Simulation summary

Calculations on the mean line of the regular O atoms 3 to 5.5 Å from the metal in the amorphous Ta2O5 in a stack of amorphous Ta2O5 between TiN(001) electrodes with LAK ΔSCF on r2SCAN geometries (remark: one small model of the interface; the oxide's binding energies are probably too high) yield a core-level O 1s binding energy (from the Fermi level, calibrated to one measured line) of 531.10 eV.
Calculations on a Ga atom (neighbours O at 1.83, 1.83, 1.85 and 1.91 Å; nearest metal In at 3.00 Å; 2.47 Å from the defect) at interstitial H (charge +1; as a hydroxyl; nearest metals Ga at 2.3 Å, Zn at 2.5 Å, Ga at 2.5 Å, Ga at 2.5 Å and Zn at 2.8 Å) in amorphous In-Ga-Zn-O (In:Ga:Zn = 1:4:1) with LAK on r2SCAN geometries (remark: such values missed their lab check; a learned potential made the glass) yield a quadrupole coupling C_Q of ⁷¹Ga of 26.6 MHz and a field-gradient asymmetry η of 0.59.
Calculations on the gas-phase dissociative ionization e⁻ + MoCl2Br2 → MoCl2Br⁺ + Br + 2 e⁻ with PBE0-D3(BJ)//ωB97X-D3(BJ) (remark: not checked against measurements) yield a thermochemical threshold energy at 0 K of 11.72 eV.
Calculations on the dissociation of an isolated TaHCl4 molecule into TaCl4 and H⁻ upon capture of a free electron with PBE0-D3(BJ)//ωB97X-D3(BJ) (remark: not checked against measurements) yield a thermochemical threshold energy at 0 K of 1.80 eV.
Calculations on B on C's site next to P on C's site in 4H-SiC (P63mc) (in its lowest form at each charge) with HSE06 (remark: not checked against measurements) yield a lowest principal value of the elastic dipole (positive if it expands the crystal) (charge +1, Fermi level at the valence band top) of 15.9 eV, a middle principal value of the elastic dipole (positive if it expands the crystal) (charge +1, Fermi level at the valence band top) of 24.3 eV and a highest principal value of the elastic dipole (positive if it expands the crystal) (charge +1, Fermi level at the valence band top) of 28.4 eV.
Calculations on one S atom on free-standing pristine hexagonal bilayer SiO2 (at the transition state for passing through) with r2SCAN+rVV10 (remark: within the noise) yield a harmonic wavenumber of the guest with the sheet held still (3rd highest mode, negative if imaginary) of -64 cm-1.
With PBEsol on HSE06 geometries, we obtain for interstitial Nb in diamond cubic Si (Fd-3m) (charge 0, spin 1/2, about C3v symmetry, nucleus: Si with 4 Si at 2.32 to 2.48 Å and 1 Nb at 2.46 Å, 2.46 Å from the atom with the most spin, mean of 3 alike) (remark: sensitive to the k-mesh; rough, as it's sensitive to the k-mesh; the isotropic part lacks core polarization) an isotropic ²⁹Si hyperfine coupling a of 0.18 MHz and an axial ²⁹Si hyperfine coupling b (A∥ = a + 2b) of -1.05 MHz.
Calculations on the reaction Ir(CH2CHCHCH2)(Cp)* + O* → Ir(CH2CHCCH2)(Cp)* + OH* on Ir(211) with r2SCAN+rVV10//rev-vdW-DF2 (remark: this method puts whole depositions too far uphill) yield a reaction energy (each species adsorbed separately) of -1.07 eV.
With HSE06-D3(BJ)//r2SCAN+rVV10, we obtain for the reaction Cl* + H* → HCl(g) (recombinative desorption; both atoms leave one Ge atom) with both atoms from the first of two neighbouring top atoms that aren't dimerised (GeH-Cl and SnH-H) on otherwise H-covered Ge(001)-2×1 (2.56 nm² cell) (remark: not checked against measurements) a reaction energy (to the separated products) of 1.26 eV, a reaction energy (to the adsorbed products, before desorption) of 1.02 eV and a desorption energy of the gaseous product of 0.24 eV.
With harmonic transition-state theory on optB88-vdW//rev-vdW-DF2, we obtain for the loss of one H atom from adsorbed CoH(PF3) to the Al/Co-terminated CoAl(110) surface, leaving Co(PF3)* and H* (remark: the same calculation in rev-vdW-DF2 missed its lab check on barriers; a ligand is bound by another atom than usual; the program warned about an electronic state) a log10 of the forward rate constant in s⁻¹ (200 °C) of 12.2, a log10 of the forward rate constant in s⁻¹ (300 °C) of 12.5 and a log10 of the forward rate constant in s⁻¹ (400 °C) of 12.7.
Calculations on Hf-site Mo in monoclinic HfO2 (P21/c, no. 14) (charge -3, spin 1/2, about C1 symmetry, nucleus: Hf with 7 O at 1.99 to 2.29 Å, 3.89 Å from the atom with the most spin) with r2SCAN on HSE06 geometries (remark: this charge is never the stable one) yield a net spin on the atom (in its Voronoi cell) of 0.002 electrons.
With r2SCAN, we obtain for an H atom (neighbours In at 1.78 Å (which has 3 O), In at 2.10 Å (4 O); nearest O at 2.60 and 2.68 Å) at an O vacancy holding two H (charge 0; as two H on metals; the missing O was bonded to 4 In; nearest metals In at 2.0 Å, In at 2.1 Å, In at 2.9 Å, In at 3.2 Å and In at 3.6 Å) in In2O3 with an amorphous structure (remark: such values missed their lab check, which had only other elements; a learned potential made the glass; the structure isn't a minimum in HSE06) a quadrupole coupling C_Q of ²H of 0.059 MHz and a field-gradient asymmetry η of 0.21.
With r2SCAN, we obtain for a Ga atom (with a share of the trapped electrons; neighbours O at 1.86, 1.90 and 1.98 Å; nearest metal Ga at 2.36 Å; 3.91 Å from the defect) at an O vacancy holding one H (charge -1; as H on metal; the missing O was bonded to 3 Ga; nearest metals Ga at 1.6 Å, Ga at 1.9 Å, Ga at 2.4 Å, Ga at 3.2 Å and Ga at 3.5 Å) in Ga2O3 with an amorphous structure (remark: such values missed their lab check; a learned potential made the glass; metals trap two of the electrons, and in HSE06 such forms are almost never as stable as charge +1) a quadrupole coupling C_Q of ⁷¹Ga of 28.0 MHz and a field-gradient asymmetry η of 0.70.
Calculations on an F atom (bonded to C; F-C 1.33 Å; one of 3 alike) of intact adsorbed hexafluoroacetylacetone (enol) on bare a-InGaZnO4 (coverage 0.86 × 10¹⁴ cm⁻²) with r2SCAN ΔSCF on r2SCAN+rVV10 geometries (remark: its lab check passed, but had no case like this; one small patch, and a learned potential made the glass; at best metastable, as a reacted form is lower; a bond of the surface opens) yield a core-level F 1s binding energy (from the vacuum level of the adsorbate-free surface, calibrated to one measured line) of 694.15 eV.
With PBE0-D3(BJ)/SMD//B3LYP-D4, we obtain for the wet-etch step in which aqueous OH⁻ breaks the Ge-O bond of the GeO2 cluster model GeCl(OH)2-OGeH3 (3 additional explicit waters, etchant concentration 1 mol/L, associative mechanism, alternative to the lowest-energy path located) (remark: this method missed its lab check) a Gibbs energy barrier at 25 °C (largest rise from the reactants or any minimum reached first) of 57.3 kJ/mol.
With DD-RSH-CAM, we obtain for W-site Fe in 2H-WSe2 (remark: a less sure level; less sure for a partly filled d or f shell; this method missed its lab check) a transition level above valence band (0/-1) of 0.66 eV, a transition level below conduction band (0/-1) of 0.85 eV, a transition level above valence band (-1/-2) of 1.13 eV and a transition level below conduction band (-1/-2) of 0.38 eV.
Calculations on the Mo monomer on Ta(110) with a quarter of the first-layer atoms replaced by Ru with r2SCAN+rVV10 (remark: a lower site may have been missed; the added element's arrangement is assumed) yield a distance to the nearest Ta atom (at the easiest hop's saddle) of 2.40 Å, a height above the clean surface's outermost atom (at the easiest hop's saddle) of 1.87 Å, a Bader charge (at the easiest hop's saddle) of -0.30 e and a magnitude of its Hirshfeld spin moment (at the easiest hop's saddle) of 1.39 μB.
With scalar-relativistic ωB97M-V, we obtain for the Kr + Pt system (two neutral atoms in free space) (energies in the center-of-mass system, collision at zero impact parameter, lowest state found) (remark: not checked against measurements) a distance of closest approach (at 300 eV) of 0.945 Å, a distance of closest approach (at 1000 eV) of 0.701 Å and a distance of closest approach (at 3000 eV) of 0.514 Å.
Calculations on a Zn atom (bonded to 5 O; 2.73 Å from the defect) at interstitial H (charge -1; as H on metal; nearest metals In at 1.9 Å, In at 1.9 Å, In at 2.4 Å, Zn at 2.7 Å and In at 3.0 Å) in amorphous In-Ga-Zn-O (In:Ga:Zn = 10:1:1) with r2SCAN (remark: such values missed their lab check; a learned potential made the glass; usually not the lowest form at this charge) yield a quadrupole coupling C_Q of ⁶⁷Zn of -16.7 MHz and a field-gradient asymmetry η of 0.43.
Calculations on Ge (Fd-3m) substitutionally doped with 1.4×10²¹ cm⁻³ Bi (3.12 at.%) (periodically doped with neutral impurities, r2SCAN cell parameters from before doping, excluding SOC, CB edge read at the L point) with LAK on r2SCAN geometries (remark: not checked against measurements) yield a shift on doping of the lowest level into which the conduction band edge splits of -0.365 eV, a spectral weight of the lowest level into which the conduction band edge splits of 23 %, a shift on doping of the second-lowest level into which the conduction band edge splits of -0.062 eV and a spectral weight of the second-lowest level into which the conduction band edge splits of 72 %.
With PBE0-D3(BJ)//ωB97X-D3(BJ), we obtain for the addition WO2Cl2(g) + SiH4(g) → WH(O)(SiH3O)Cl2(g) (remark: not checked against measurements) a reaction enthalpy at 298 K of -53.6 kJ/mol.
With HSE06 + transition-state theory with a kT/h prefactor, we obtain for an O vacancy near the interface of amorphous Al2O3 on cubic bixbyite In2O3(001) (2.4 Å into the bixbyite In2O3 from interface 1, total charge +1, reaction: H in the O vacancy → the vacancy + H on a nearby anion) (remark: one path at one site in one model; the products have a lower arrangement; not checked against measurements) a log10 of the zero-point-corrected reverse rate per second (at 125 °C) of 4.9 and a log10 of the zero-point-corrected reverse rate per second (at 400 °C) of 8.4.
Calculations on fragmentation of a free Hf(SH) molecule into Hf⁺ + SH⁻ by inelastic electron scattering with B2GP-PLYP-D3(BJ)//ωB97X-D3(BJ) (remark: not checked against measurements; spin-contaminated; an atom's spin-orbit lowering may be too small; the neutral has a lower form) yield a thermochemical threshold energy at 0 K of 8.11 eV.
Calculations on an In atom (neighbours O at 2.07, 2.08, 2.10, 2.15 and 2.19 Å; nearest metal Ga at 2.86 Å; 2.41 Å from the defect) at an O vacancy (charge +1; the missing O was bonded to 1 In and 3 Zn; nearest metals Zn at 1.7 Å, Zn at 1.7 Å, Zn at 1.9 Å, In at 2.4 Å and Ga at 3.6 Å) in amorphous In-Ga-Zn oxide (In:Ga:Zn = 1:1:4) with r2SCAN (remark: a learned potential made the glass; this form is never the stable one in HSE06) yield a net s spin on the atom (in its PAW sphere) of -0.002 electrons, a net p spin on the atom (in its PAW sphere) of -0.002 electrons and a net d spin on the atom (in its PAW sphere) of 0.002 electrons.
With RPBE, we obtain for bismuth at the coincidence-lattice interface of copper (111) with the oxygen-terminated (0001) face of α-phase Al2O3 (one solute atom per 0.72 nm², with Al2O3 strained -4.2% and -4.2% to fit a 13:4 surface-cell match at 13.9° rotation) (remark: not checked against measurements; an idealized interface, with no sites tried inside the Al2O3; the host has moments that may be an artifact) a segregation energy from a substitutional site in bulk Cu (negative if bound) (most stable site) of -2.10 eV.
Calculations on the gas-phase ion-pair formation e⁻ + SnCl2(NHMe2) → SnCl2⁻ + HNMe2⁺ + e⁻ with ωB97M-V//ωB97X-D3(BJ) (remark: not checked against measurements) yield a thermochemical threshold energy at 0 K of 7.75 eV.
With r2SCAN+rVV10 on rescaled rev-vdW-DF2 geometries, we obtain for O in place of one W atom 1.2 Å below the Si-terminated tetragonal WSi2(112) surface (O relaxes off the site) (remark: the same calculation in rev-vdW-DF2 missed its lab check on pure metals; metastable, as the impurity lies lower away from the site) a substitution energy (O taken from gaseous H2O minus H2, W returned to solid W) of 1.80 eV and a segregation energy (from the like site 5.1 Å deep, negative if this site is favored) of -1.59 eV.
Calculations on the loss of one H atom from adsorbed IrH(PF3)4 to the Al/Ir-terminated IrAl(110) surface, leaving Ir(PF3)4* and H* with harmonic transition-state theory on RPBE//rev-vdW-DF2 (remark: no saddle, as the path falls straight to the products; further bonds break past the saddle) yield a log10 of the backward rate constant in s⁻¹ (300 °C, per site at unit coverages) of 7.8 and a log10 of the reaction probability per collision from the gas (300 °C) of -15.3.
Calculations on cluster of 2 Mo atoms on Co(0001) (lowest-energy flat-lying configuration) with RPBE yield a shortest Mo-Mo distance within the cluster of 2.10 Å, a shortest distance to a surface Co atom of 2.44 Å, a net Bader charge on the cluster of 0.42 e, a net Hirshfeld spin moment on the cluster of 0.1 μB and an adhesion energy against the free cluster frozen in this shape (positive if bound) of 4.39 eV.
With ωB97M-V//ωB97X-D3(BJ), we obtain for the gas-phase ion-pair formation e⁻ + n-C6H14 → CH3CH2CHCH2CH2CH3⁺ + H⁻ + e⁻ (parent molecule: hexane) (remark: not checked against measurements) a thermochemical threshold energy at 0 K of 10.26 eV.
Calculations on the gas-phase dissociative ionization e⁻ + Ti(OMe)4(OH2) → Ti(OMe)3(OH2) + OCH3⁺ (rearranged) + 2 e⁻ with ωB97M-V//ωB97X-D3(BJ) (remark: not checked against measurements) yield a thermochemical threshold energy at 0 K of 10.91 eV.
With r2SCAN+rVV10, we obtain for t-HfO2:Gd (P42/nmc) with 6.25% Gd on the cation sublattice and 1.56% charge-compensating V_O on the O sublattice (polar-phase (001) in-plane lattice, ε∥ = 0%, this phase in its lowest-energy epitaxial orientation, single quasirandom Hf30Gd2O63 supercell) (remark: this method missed its lab check; the tetragonal cell is distorted, and is tetragonal only on average) a mean static permittivity (at fixed strain) of 27.9, a static permittivity normal to the film (at fixed strain, with its fourfold axis in the film's plane) of 30.3, a lowest principal static permittivity (at fixed strain) of 19.9, a middle principal static permittivity (at fixed strain) of 27.8 and a highest principal static permittivity (at fixed strain) of 36.1.